amorphous mixed oxide of indium, gallium and zinc in the atomic proportions 4:1:1, O atom (bonded to 2 In and 1 Ga; 2.50 Å from the defect) at an O vacancy with one H 4.1 Å away (charge -1; as H on metal; the missing O was bonded to 3 In and 1 Ga; the metals nearest to the vacant site are In at 1.6 Å, In at 1.7 Å, In at 2.5 Å, In at 3.3 Å and In at 3.4 Å) by HSE06 on r2SCAN geometries (remark: such values missed their lab check; a learned potential made the glass; it may ionize in a larger cell; metals trap two of the electrons, and in HSE06 such forms are almost never as stable as charge +1) => ¹⁷O quadrupolar coupling constant C_Q 6.21 MHz
amorphous oxide of In and Zn in the atomic ratio 1:2, O atom (bonded to 1 In and 2 Zn; 2.94 Å from the defect) at interstitial H (charge +1; as a hydroxyl; nearest metals Zn at 2.2 Å, In at 2.5 Å, In at 2.7 Å, Zn at 2.8 Å and Zn at 2.9 Å) by LAK on r2SCAN geometries (remark: such values missed their lab check; a learned potential made the glass) => ¹⁷O quadrupolar coupling constant C_Q 3.61 MHz
amorphous oxide of In and Ga in the atomic ratio 1:2, O atom (bonded to 1 In and 2 Ga; 3.90 Å from the defect) at interstitial H (charge -1; as H on metal; nearest metals Ga at 1.6 Å, In at 2.5 Å, Ga at 2.7 Å, Ga at 2.8 Å and In at 3.5 Å) by r²SCAN (remark: such values missed their lab check; a learned potential made the glass; usually not the lowest form at this charge; includes a lasting rearrangement of the glass) => ¹⁷O quadrupolar coupling constant C_Q 3.77 MHz, quadrupolar asymmetry parameter η_Q 0.37
amorphous mixed oxide of indium, gallium and zinc in the atomic proportions 1:4:1, O atom (bonded to 1 In and 2 Ga at 1.86 to 2.13 Å), defect-free, quenched sample 8 by r2SCAN with semicore states (remark: such values missed their lab check; a learned potential made the glass) => ¹⁷O quadrupolar coupling constant C_Q 5.81 MHz
amorphous In-Ga oxide (In:Ga = 2:1), O atom (bonded to 2 In and 1 Ga at 1.84 to 2.14 Å), defect-free, quenched sample 7 by r2SCAN with semicore states (remark: such values missed their lab check; a learned potential made the glass) => ¹⁷O quadrupolar coupling constant C_Q 5.59 MHz
amorphous oxide of Ga and Zn in the atomic ratio 1:5, O atom (of a hydroxyl; neighbours Zn at 1.95 Å (which has 4 O), Zn at 2.03 Å (4 O); H at 0.967 Å; 0.97 Å from the defect) at interstitial H (charge -1; as a hydroxyl; nearest metals Zn at 2.5 Å, Zn at 2.5 Å, Zn at 3.3 Å, Zn at 3.4 Å and Zn at 3.6 Å) by LAK on r2SCAN geometries (remark: such values missed their lab check; a learned potential made the glass; it may ionize in a larger cell; metals trap two of the electrons, and in HSE06 such forms are almost never as stable as charge +1; the sign means little, as η is near 1) => ¹⁷O quadrupolar coupling constant C_Q -6.99 MHz, quadrupolar asymmetry parameter η_Q 0.99
amorphous oxide of In and Zn in the atomic ratio 2:1, O atom (bonded to 2 In and 1 Zn; to 2 In and 2 Zn without the defect; 3.46 Å from the defect) at interstitial H (charge +1; as a hydroxyl; nearest metals Zn at 2.4 Å, In at 2.6 Å, In at 2.8 Å, In at 2.8 Å and In at 3.4 Å) by HSE06 on r2SCAN geometries (remark: such values missed their lab check; a learned potential made the glass; includes a lasting rearrangement of the glass) => ¹⁷O quadrupolar coupling constant C_Q 5.10 MHz
amorphous mixed oxide of indium, gallium and zinc in the atomic proportions 3:1:1, O atom (bonded to 4 In; 3.58 Å from the defect) at interstitial H (charge -1; as H on metal; nearest metals In at 1.8 Å, In at 2.0 Å, Ga at 3.2 Å, Zn at 3.3 Å and Ga at 3.5 Å) by r²SCAN (remark: such values missed their lab check; a learned potential made the glass; usually not the lowest form at this charge) => ¹⁷O quadrupolar coupling constant C_Q 2.40 MHz, quadrupolar asymmetry parameter η_Q 0.16
amorphous oxide of Ga and Zn in the atomic ratio 5:1, O atom (bonded to 3 Ga; 2.82 Å from the defect) at an O vacancy holding one H (charge -1; as H on metal; the missing O was bonded to 3 Ga; nearest metals Ga at 1.6 Å, Ga at 1.7 Å, Ga at 2.1 Å, Ga at 3.2 Å and Ga at 3.6 Å) by HSE06 on r2SCAN geometries (remark: such values missed their lab check; a learned potential made the glass; metals trap two of the electrons) => ¹⁷O quadrupolar coupling constant C_Q 6.30 MHz
amorphous In-Ga-Zn oxide (In:Ga:Zn = 2:1:2), O atom (bonded to 1 In, 1 Ga and 2 Zn; 3.38 Å from the defect) at interstitial H (charge -1; as a hydroxyl; nearest metals In at 2.7 Å, Zn at 2.7 Å, Zn at 2.7 Å, Ga at 2.9 Å and Zn at 3.0 Å) by HSE06 on r2SCAN geometries (remark: such values missed their lab check; a learned potential made the glass; metals trap two of the electrons, and in HSE06 such forms are almost never as stable as charge +1; includes a lasting rearrangement of the glass) => ¹⁷O quadrupolar coupling constant C_Q -3.89 MHz
amorphous oxide of In and Zn in the atomic ratio 1:1, O atom (bonded to 3 In and 1 Zn; 2.97 Å from the defect) at an O vacancy with one H 4.2 Å away (charge +1; as H on metal; the missing O was bonded to 3 In and 1 Zn; the metals nearest to the vacant site are In at 2.0 Å, In at 2.3 Å, In at 2.5 Å, Zn at 2.6 Å and Zn at 2.6 Å) by HSE06 on r2SCAN geometries (remark: such values missed their lab check; a learned potential made the glass) => ¹⁷O quadrupolar coupling constant C_Q 1.61 MHz
amorphous In-Zn oxide (In:Zn = 5:1), O atom (bonded to 3 In; 3.16 Å from the defect) at an O vacancy (charge 0; the missing O was bonded to 3 In; nearest metals In at 1.6 Å, In at 1.7 Å, In at 2.0 Å and In at 3.8 Å) by LAK on r2SCAN geometries (remark: such values missed their lab check; a learned potential made the glass) => ¹⁷O quadrupolar coupling constant C_Q 5.27 MHz
amorphous oxide of Ga and Zn in the atomic ratio 2:1, O atom (bonded to 1 Ga and 2 Zn at 1.84 to 1.96 Å), defect-free, quenched sample 5 by LAK on r2SCAN geometries (remark: such values missed their lab check; a learned potential made the glass) => ¹⁷O quadrupolar coupling constant C_Q 3.51 MHz
amorphous oxide of In and Ga in the atomic ratio 3:1, O atom (bonded to 2 In and 1 Ga; 3.12 Å from the defect) at an O vacancy (charge 0; the missing O was bonded to 2 In and 1 Ga; nearest metals In at 1.6 Å, Ga at 1.6 Å, In at 2.3 Å, In at 3.2 Å and Ga at 3.5 Å) by r²SCAN (remark: such values missed their lab check; a learned potential made the glass) => ¹⁷O quadrupolar coupling constant C_Q 3.28 MHz, quadrupolar asymmetry parameter η_Q 0.78
amorphous mixed oxide of indium, gallium and zinc in the atomic proportions 3:1:2, O atom (of a hydroxyl; neighbours In at 2.25 Å (which has 5 O), In at 2.27 Å (5 O), In at 2.51 Å (7 O); H at 0.979 Å; 0.98 Å from the defect) at interstitial H (charge +1; as a hydroxyl; nearest metals Zn at 2.5 Å, In at 2.5 Å, In at 2.8 Å, In at 2.9 Å and Ga at 2.9 Å) by HSE06 on r2SCAN geometries (remark: such values missed their lab check; a learned potential made the glass) => ¹⁷O quadrupolar coupling constant C_Q -5.38 MHz, quadrupolar asymmetry parameter η_Q 0.28
amorphous In-Ga oxide (In:Ga = 1:1), O atom (bonded to 1 In and 2 Ga at 1.86 to 2.15 Å) (the higher in coupling of 2 such), defect-free, quenched sample 6 by LAK on r2SCAN geometries (remark: such values missed their lab check; a learned potential made the glass) => ¹⁷O quadrupolar coupling constant C_Q 4.86 MHz
amorphous In-Ga-Zn oxide (In:Ga:Zn = 2:1:3), O atom (bonded to 2 In and 2 Zn; 3.88 Å from the defect) at interstitial H (charge -1; as a hydroxyl; nearest metals Ga at 2.3 Å, In at 2.7 Å, Zn at 2.7 Å, In at 2.9 Å and In at 3.0 Å) by HSE06 on r2SCAN geometries (remark: such values missed their lab check; a learned potential made the glass; the structure isn't a minimum in HSE06; it may ionize in a larger cell; metals trap two of the electrons, and in HSE06 such forms are almost never as stable as charge +1; the sign means little, as η is near 1) => ¹⁷O quadrupolar coupling constant C_Q 2.16 MHz
amorphous oxide of In and Ga in the atomic ratio 1:5, O atom (bonded to 3 Ga at 1.88 to 2.01 Å), defect-free, quenched sample 3 by r2SCAN with semicore states (remark: such values missed their lab check; a learned potential made the glass) => ¹⁷O quadrupolar coupling constant C_Q 3.93 MHz
amorphous mixed oxide of indium, gallium and zinc in the atomic proportions 10:1:1, O atom (bonded to 4 In; 2.99 Å from the defect) at an O vacancy holding one H (charge +1; as H on metal; the missing O was bonded to 4 In; nearest metals In at 2.1 Å, In at 2.1 Å, In at 2.5 Å, In at 2.9 Å and Zn at 3.7 Å) by r²SCAN (remark: such values missed their lab check; a learned potential made the glass) => ¹⁷O quadrupolar coupling constant C_Q -2.08 MHz, quadrupolar asymmetry parameter η_Q 0.62
amorphous Ga2O3 (a-Ga2O3), O atom (of a hydroxyl; neighbours Ga at 1.85 Å (which has 4 O), Ga at 1.93 Å (5 O); H at 1.021 Å; 1.02 Å from the defect) at interstitial H (charge +1; as a hydroxyl; nearest metals Ga at 2.3 Å, Ga at 2.3 Å, Ga at 2.5 Å, Ga at 2.5 Å and Ga at 3.1 Å) by LAK on r2SCAN geometries (remark: such values missed their lab check; a learned potential made the glass) => ¹⁷O quadrupolar coupling constant C_Q 5.73 MHz, quadrupolar asymmetry parameter η_Q 0.56
amorphous mixed oxide of indium, gallium and zinc in the atomic proportions 5:1:6, O atom (bonded to 2 In and 1 Zn; 2.66 Å from the defect) at an O vacancy (charge +2; the missing O was bonded to 2 In and 2 Zn; nearest metals Zn at 2.1 Å, In at 2.2 Å, In at 2.6 Å, Zn at 2.8 Å and Zn at 3.1 Å) by LAK on r2SCAN geometries (remark: such values missed their lab check; a learned potential made the glass) => ¹⁷O quadrupolar coupling constant C_Q 4.54 MHz
amorphous mixed oxide of indium, gallium and zinc in the atomic proportions 3:2:1, O atom (bonded to 2 In and 1 Ga at 1.81 to 2.23 Å), defect-free, quenched sample 3 by r2SCAN with semicore states (remark: such values missed their lab check; a learned potential made the glass) => ¹⁷O quadrupolar coupling constant C_Q 4.05 MHz
amorphous In-Zn oxide (In:Zn = 1:5), O atom (bonded to 4 Zn; 3.09 Å from the defect) at an O vacancy with one H 2.2 Å away (charge -1; as H on metal; the missing O was bonded to 4 Zn; the metals nearest to the vacant site are Zn at 1.6 Å, Zn at 1.6 Å, Zn at 1.9 Å, Zn at 2.3 Å and Zn at 3.4 Å) by LAK on r2SCAN geometries (remark: such values missed their lab check; a learned potential made the glass; it may ionize in a larger cell; metals trap two of the electrons, and in HSE06 such forms are almost never as stable as charge +1) => ¹⁷O quadrupolar coupling constant C_Q 1.68 MHz
amorphous In-Ga-Zn oxide (In:Ga:Zn = 2:3:1), O atom (bonded to 2 In and 1 Ga; 3.89 Å from the defect) at interstitial H (charge -1; as a hydroxyl; nearest metals Ga at 2.3 Å, Ga at 2.4 Å, In at 2.7 Å, In at 2.8 Å and In at 3.0 Å) by LAK on r2SCAN geometries (remark: such values missed their lab check; a learned potential made the glass; metals trap two of the electrons, and in HSE06 such forms are almost never as stable as charge +1; includes a lasting rearrangement of the glass) => ¹⁷O quadrupolar coupling constant C_Q 3.32 MHz
amorphous oxide of Ga and Zn in the atomic ratio 1:2, O atom (bonded to 1 Ga and 3 Zn; 2.58 Å from the defect) at an O vacancy with one H 3.9 Å away (charge -1; as H on metal; the missing O was bonded to 4 Zn; the metals nearest to the vacant site are Zn at 1.6 Å, Zn at 1.8 Å, Zn at 1.9 Å, Zn at 2.1 Å and Zn at 2.9 Å) by HSE06 on r2SCAN geometries (remark: such values missed their lab check; a learned potential made the glass; it may ionize in a larger cell; metals trap two of the electrons, and in HSE06 such forms are almost never as stable as charge +1) => ¹⁷O quadrupolar coupling constant C_Q -3.42 MHz
amorphous In-Ga-Zn oxide (In:Ga:Zn = 1:3:2), O atom (bonded to 1 In and 2 Ga; 2.54 Å from the defect) at an O vacancy (charge +2; the missing O was bonded to 1 In, 2 Ga and 1 Zn; nearest metals In at 2.1 Å, Zn at 2.3 Å, Ga at 2.4 Å, Ga at 2.4 Å and In at 2.8 Å) by LAK on r2SCAN geometries (remark: such values missed their lab check; a learned potential made the glass) => ¹⁷O quadrupolar coupling constant C_Q 3.79 MHz
amorphous mixed oxide of indium, gallium and zinc in the atomic proportions 4:2:3, O atom (bonded to 2 In and 2 Zn; 3.21 Å from the defect) at an O vacancy holding one H (charge -1; as H on metal; the missing O was bonded to 1 In, 1 Ga and 1 Zn; nearest metals Ga at 1.8 Å, Zn at 2.5 Å, In at 2.6 Å, Zn at 3.0 Å and In at 3.5 Å) by HSE06 on r2SCAN geometries (remark: such values missed their lab check; a learned potential made the glass; it may ionize in a larger cell; metals trap two of the electrons, and in HSE06 such forms are almost never as stable as charge +1) => ¹⁷O quadrupolar coupling constant C_Q -2.69 MHz
amorphous InGaZnO4 (a-InGaZnO4), O atom (bonded to 2 In, 1 Ga and 1 Zn; 2.82 Å from the defect) at an O vacancy holding one H (charge -1; as H on metal; the missing O was bonded to 1 In, 1 Ga and 1 Zn; nearest metals Zn at 1.7 Å, In at 1.9 Å, Ga at 2.3 Å, Ga at 2.6 Å and Ga at 3.1 Å) by LAK on r2SCAN geometries (remark: such values missed their lab check; a learned potential made the glass; it may ionize in a larger cell; metals trap two of the electrons, and in HSE06 such forms are almost never as stable as charge +1) => ¹⁷O quadrupolar coupling constant C_Q 3.39 MHz
amorphous In2O3 (a-In2O3), O atom (bonded to 4 In; 3.01 Å from the defect) at interstitial H (charge -1; as H on metal; nearest metals In at 1.9 Å, In at 2.0 Å, In at 2.8 Å, In at 3.3 Å and In at 3.6 Å) by HSE06 on r2SCAN geometries (remark: such values missed their lab check; a learned potential made the glass; usually not the lowest form at this charge) => ¹⁷O quadrupolar coupling constant C_Q 2.67 MHz
amorphous In-Ga-Zn oxide (In:Ga:Zn = 2:1:1), O atom (bonded to 2 In, 1 Ga and 1 Zn; 3.29 Å from the defect) at an O vacancy (charge 0; the missing O was bonded to 2 In, 1 Ga and 1 Zn; nearest metals Ga at 2.2 Å, Zn at 2.2 Å, In at 2.3 Å, In at 2.6 Å and In at 3.0 Å) by LAK on r2SCAN geometries (remark: such values missed their lab check; a learned potential made the glass; includes a lasting rearrangement of the glass) => ¹⁷O quadrupolar coupling constant C_Q -2.09 MHz
amorphous mixed oxide of indium, gallium and zinc in the atomic proportions 1:1:2, O atom (bonded to 1 In, 1 Ga and 1 Zn; 3.45 Å from the defect) at interstitial H (charge -1; as a hydroxyl; nearest metals Ga at 2.3 Å, Zn at 2.5 Å, Ga at 2.5 Å, Ga at 2.8 Å and Zn at 3.0 Å) by HSE06 on r2SCAN geometries (remark: such values missed their lab check; a learned potential made the glass; metals trap two of the electrons, and in HSE06 such forms are almost never as stable as charge +1; includes a lasting rearrangement of the glass) => ¹⁷O quadrupolar coupling constant C_Q 5.50 MHz
amorphous oxide of Ga and Zn in the atomic ratio 1:1, O atom (bonded to 3 Ga at 1.86 to 2.09 Å), defect-free, quenched sample 7 by r2SCAN with semicore states (remark: such values missed their lab check; a learned potential made the glass; the sign means little, as η is near 1) => ¹⁷O quadrupolar coupling constant C_Q -4.02 MHz